With HSE06, we obtain for the (100) face of Cd4SSe2Te (#121) (6.1 Å film) a calculated lowest direct bandgap of 3.036 eV.
Calculations on the (001) face of Mg2SiO4 (#70) (10.8 Å film) with HSE06 yield a calculated lowest direct bandgap of 5.072 eV. Measurements on bulk Mg2SiO4 (forsterite, Pnma) find a band gap of 8.7 eV (300 K, normal-incidence specular reflectance).
With PBEsol, we obtain for the (11-20) face of Zn4SSe2Te (#160) (6.0 Å film) a calculated lowest direct bandgap of 1.965 eV.
Calculations on Sr4SbTe2Cl (#139) with PBEsol+D3(BJ) yield a calculated lowest direct bandgap of 1.444 eV.
With HSE06+D3, we obtain for a sheet of TaOI2 (C2/m) (1 layer) a calculated lowest direct bandgap of 2.007 eV.
With HSE06, we obtain for the (110) face of Y4LaAs5 (#12) (7.8 Å film) a calculated lowest direct bandgap of 0.986 eV.
Calculations on Mg2NF (I41/amd) with HSE06 yield a calculated lowest direct bandgap of 3.691 eV and a median photon energy of the optical transitions of 9.960 eV.
Calculations on NaKCsP (#164) with HSE06 yield a calculated lowest direct bandgap of 0.755 eV.
With HSE06, we obtain for the (001) face of scheelite-type ZnSrF4 (11.6 Å film) a calculated lowest direct bandgap of 7.226 eV.
With HSE06, we obtain for the (100) surface of Cd3Zn3S4Se2 (C2) (6.0 Å film) a calculated lowest direct bandgap of 2.946 eV.
With HSE06, we obtain for the (10-11) face of Be2MgN2 (#164) (13.6 Å film) a calculated lowest direct bandgap of 3.695 eV.
With vdW-DF3-opt2, we obtain for the (100) face of CuRbO2 (#63) (9.7 Å film) a calculated lowest direct bandgap of 1.072 eV.